Q: What does r²SCAN+rVV10 give for manganese dibromide [C2/m]?
A: The net magnetic moment is 0.00 μB/atom.

Q: What does r²SCAN give for TcO(SO₄)·H₂O [Cc]?
A: The net magnetic moment is 0.00 μB/atom.

Task: estimate the r²SCAN+U result for CaCoF₄ [P2/c].
Answer: net magnetic moment 0.00 μB/atom

Task: estimate the r²SCAN result for BaSi₃ [P6₃/mmc].
Answer: net magnetic moment 0.00 μB/atom

Q: What does r²SCAN give for NaCu(CN)2 [P63/mmc]?
A: The net magnetic moment is 0.00 μB/atom.

Task: estimate the GGA-PBE result for GdPdGa₂ [Cmcm].
Answer: net magnetic moment 1.80 μB/atom

Task: estimate the r²SCAN result for Sc₃MgCo₂ [P4/mmm].
Answer: net magnetic moment 0.18 μB/atom

Task: estimate the r²SCAN+U result for Ba₃Fe₃O₇ [P4/mmm] (remark: the magnetic order is undecided).
Answer: net magnetic moment 0.00 μB/atom

Task: estimate the HSE06 result for Ba₂Cd(BO₃)₂ [R-3m].
Answer: net magnetic moment 0.00 μB/atom

Q: What does GGA-PBE give for NbCoAs [Pnma]?
A: The net magnetic moment is 0.00 μB/atom.

Task: estimate the r²SCAN result for CuMgMn₃Ti₃O₁₂ [P1] (remark: the magnetic order is undecided).
Answer: net magnetic moment 0.00 μB/atom

Q: What does r²SCAN+rVV10 give for MgAl2S4 [R3m]?
A: The net magnetic moment is 0.00 μB/atom.